near-interface oxygen interstitial in HfO2/SiO2/strained Si0.75Ge0.25(001) (lattice-matched in plane to Si), 0.0 Å into the Si0.75Ge0.25 from interface 1, the upper (001) face of Si0.75Ge0.25 against SiO2, bonded to 2 Si at charge 0, bonded to 2 Si at charge -2; HSE06 hybrid DFT (remark: one site in one model; its rebonding leaves an atom further out short of a bond); net spin moment (charge state -2) 0.00 μB; length of the O atom's shortest bond, to Si (charge state -2) 1.635 Å; intrinsic atomic orbital (IAO) charge of the O atom (charge state -2) -0.94 e
O interstitial near the SiO2–Si(001) interface, d = 0.4 Å into Si from interface 1, 2-fold Si coordination for q = +2, 2-fold for q = -2; HSE06 hybrid DFT (remark: one site in one model; the defect moves or rebonds away from this site; its depth differs with its charge); net spin moment (charge state +2) 0.00 μB; length of the O atom's shortest bond, to Si (charge state +2) 1.619 Å; intrinsic atomic orbital (IAO) charge of the O atom (charge state +2) -0.86 e
C interstitial near the nitrided SiO2/4H-SiC interface on the polar faces, 0.4 Å into the 4H-SiC from interface 1, the Si face, (0001), of 4H-SiC against nitrided SiO2, bonded to 4 Si at charge +2, bonded to 4 Si at charge -2; HSE06 hybrid DFT (remark: one site in one model; the defect moves or rebonds away from this site); net spin moment (charge state -1) 1 μB; length of the C atom's shortest bond, to Si (charge state -1) 1.859 Å; intrinsic atomic orbital (IAO) charge of the C atom (charge state -1) -1.06 e; largest Hirshfeld spin of one atom, on C (charge state -1) 0.46 μB
interstitial hydrogen close to the interface of m-ZrO2(001) with amorphous SiO2, distance to interface 2 = 6.8 Å, in a-SiO2, CN(O) = 1 at q = +1, CN(Si) = 1 at q = -1; HSE06 hybrid DFT (remark: one site in one model); net spin moment (charge state 0) 1 μB; intrinsic atomic orbital (IAO) charge of the H atom (charge state 0) 0.01 e; largest Hirshfeld spin of one atom, on H (charge state 0) 0.81 μB